* tetragonal Y4BiTe3 (I4/mmm), (1 0 0) surface plane, film 12.2 angstroms in thickness: r2SCAN work function φ 3.20 eV
* orthorhombic In2Ga3AsSb4 (Imm2), (1 0 0) surface plane, film 6.6 angstroms in thickness: HSE06 computed electronic band gap 0.48 eV
* rhombohedral LaNiCuGa (R3m), Pt substituting for Ni, site fraction 1/8: PBEsol ΔE_sub -0.90 eV
* cubic ScAu2Al (Fm-3m): r2SCAN average DOS within approximately ±0.2 eV of the Fermi level 0.426 states/eV per atom, average Fermi velocity 7.380 10⁵ m/s
* Ba2SnBi2 (Immm), (001) surface, 10.2 Å film: r2SCAN γ_surf 0.70 J m-2
* trigonal HfZrTaS6 (P312), 2D form, 2-layer: rev-vdW-DF2 average DOS within approximately ±0.2 eV of the Fermi level 0.419 states/eV per atom
* MgCr5Se8 (I-4m2), V substituting for Cr (4-fold site), 1 in 10: SOGGA total spin moment per cell 31 μB, highest spin magnetic moment among all atomic sites 3.544 μB
* BeAg2SnS4 (I-42m), (100) surface, 13.1 Å film: HISS electron affinity χ 4.35 eV
* Pb3SeTe2 (P-1): GW (G0W0@r2SCAN) computed largest gap near EF 0.911 eV, computed HOMO-LUMO energy gap ΔEHL 0.911 eV
* orthorhombic Sn3SiGe4C8 (Fmm2): HSE06 volume per atom 13.0 Å3/atom
* trigonal Li3LaAs2 (P-3m1), (10-10) surface plane, film 14.9 angstroms in thickness: vdW-DF2 (remark: doubtful: it includes the strain energy of another functional's geometry) γ_surf 1.06 J m-2
* SrScIn (P4/nmm): LDA (remark: doubtful: it includes the strain energy of another functional's geometry) formation energy from the elements -0.37 eV atom⁻¹
* orthorhombic Ag5Cu4 (Fmmm), (0 1 0) surface plane, film 4.0 angstroms in thickness: PET-MAD-S 1.6 (machine-learned potential) γ_surf 1.25 J m-2
* tetragonal TaPd5Al4 (P4/mmm), (1 0 1) surface plane, film 5.8 angstroms in thickness: HSE12s computed electronic band gap 0.00 eV
* rhombohedral Ta2Cr3Fe (R-3m): SevenNet-0 (machine-learned potential) volume per atom 13.7 Å3/atom
* MgCdZn2TeSe3 (Pm): HSE06 formation energy from the elements -0.86 eV atom⁻¹
* monoclinic ordered WSe0.5Te1.5 (Cm): r2SCAN+rVV10 formation energy from the elements -0.20 eV atom⁻¹
* CSi7 (C2/m): MS-B86bl (remark: doubtful: it includes the strain energy of another functional's geometry) formation energy from the elements 0.96 eV atom⁻¹
* Y2GeAs, (010) film, about 11 Å thick (on the ordered crystal's own axes), with Sc for the outermost Y: PBEsol average DOS within approximately ±0.2 eV of the Fermi level 0.531 states/eV per atom
* Ta3W (R-3m), (0001) surface, 5.6 Å film: PBEsol γ_surf 3.21 J m-2
* NiAs-type TiSe (P63/mmc), (11-20) surface plane, film 8.4 angstroms in thickness: v2-sregTM average DOS within approximately ±0.2 eV of the Fermi level 0.848 states/eV per atom
* orthorhombic CoPS (Pmn21), (0 1 0) surface plane, film 4.4 angstroms in thickness: PBEsol work function φ 5.20 eV
* monoclinic CoNi3B4 (Cm): MACE-MPA-0 (machine-learned potential) formation energy from the elements -0.27 eV atom⁻¹
* rhombohedral ordered Hf0.75Ti0.25Te2 (R-3m), 2D form, 3-layer: vdW-DF3-opt2 work function φ 5.07 eV
* orthorhombic TaNb5Ru6 (Immm): PBEsol computed electronic band gap 0.00 eV
* Nb4GaGe (P4/mcc): PET-OMAD-S (machine-learned potential) elastic modulus C44 104.8 GPa, VRH Poisson's ratio 0.281, polycrystalline longitudinal sound velocity 5.668 km s⁻¹, transverse elastic wave velocity in the polycrystal 3.127 km s⁻¹, elastic Debye temperature θD 405.8 K
* rhombohedral ordered Ba2Si0.5Ge0.5 (R-3m): rev-vdW-DF2 (remark: doubtful: it includes the strain energy of another functional's geometry) formation energy from the elements -0.37 eV atom⁻¹
* triclinic V2Ti2O7 (P-1), (0 1 0) surface plane, film 5.0 angstroms in thickness: HSE06 computed electronic band gap 2.81 eV
* wolframite-type MgWO4 (P2/c), As substituting for W, 1 in 8: PBEsol (remark: doubtful: two programs disagree under PBEsol) ΔE_sub 6.01 eV
* Zr2C (R-3m), (11-20) surface, 5.0 Å film: r2SCAN average nearest-neighbor distance 2.186 Å, separation of the film's two opposite outermost atomic planes 3.246 Å, minimum distance between any two atoms 2.162 Å
* tetragonal MgSc2Ni (P4/mmm), (1 1 0) surface plane, film 6.8 angstroms in thickness: HSE06 computed electronic band gap 0.00 eV
* monoclinic Pd2AuAgSn4 (P2/m), neutral Au-on-Pd antisite (next to 2 Au and 6 Sn), cell size N_atoms = 32: PBEsol average DOS within approximately ±0.4 eV of the Fermi level 0.353 states/eV per atom